Calculated properties

* Hf1 N1 (Fm-3m), freestanding 2.93 nm (100) film, number of atomic layers: 13, T: 300 K, transport axis: [011]: PBEsol + non-self-consistent spin-orbit coupling on rescaled r²SCAN geometries (remark: not checked against measurements) ballistic conductance per unit width for a Fermi level shift of -0.2 eV 35.8 G₀/nm, ballistic conductance per unit width for a Fermi level shift of -0.1 eV 37.2 G₀/nm, ballistic conductance per unit width for a Fermi level shift of +0.1 eV 38.6 G₀/nm, ballistic conductance per unit width for a Fermi level shift of +0.2 eV 39.7 G₀/nm